Simulation summary

We ran RPBE on r²SCAN+rVV10 geometries on a shorted MFM stack of RhAl(110)/o-Hf$_{0.5}$Zr$_{0.5}$O$_{2}$(001) (Pca21)/RhAl(110) (8 cation layers thick, ordered alloy, CsCl-type RhAl strained to match the film, abrupt interfaces, single domain, polarization relative to cubic fluorite) (remark: the same calculation in r2SCAN+rVV10 missed its lab check; includes any change in the interface's bonding) and found that its ferroelectric modulation of the electron barrier height (polarisation away from minus towards the electrode) is -0.67 eV.

We ran spin-polarized r²SCAN+rVV10 on geometries relaxed without spin on a shorted capacitor of polar (Pca21) Hf0.5Zr0.5O2 (001) between Ti-ended TiN(111) electrodes (8 cation planes thick, ordered alloy, rock-salt TiN strained to fit the film, abrupt single-domain model, polarization counted from cubic fluorite, with 1/2 O removed and 1/2 N added for each outermost cation at its top interface, at the top electrode) (remark: the same calculation in r2SCAN+rVV10 missed its lab check; includes any change in the interface's bonding) and found that its ferroelectric modulation of the electron barrier height (polarisation away from minus towards the electrode) is 0.56 eV.

We ran RPBE on r²SCAN+rVV10 geometries on a shorted capacitor of polar (Pca21) ZrO2 (111) between Ru(0001) electrodes (6 cation planes thick, hcp Ru strained to fit the film, abrupt single-domain model, polarization counted from cubic fluorite, with 1/2 O removed for each outermost cation at its top interface, at the bottom electrode) (remark: the same calculation in r2SCAN+rVV10 missed its lab check; includes any change in the interface's bonding) and found that its ferroelectric modulation of the electron barrier height (polarisation away from minus towards the electrode) is -0.24 eV.

When a shorted capacitor of polar (Pca21) ZrO2 (001) between Mo(110) electrodes (8 cation planes thick, bcc Mo strained to fit the film, abrupt single-domain model, polarization counted from cubic fluorite, with 1/2 N added for each outermost cation at its top interface, at the top electrode) is calculated with PBEsol on r²SCAN+rVV10 geometries (remark: the same calculation in r2SCAN+rVV10 missed its lab check; includes any change in the interface's bonding), the ferroelectric modulation of the electron barrier height (polarisation away from minus towards the electrode) is 0.58 eV.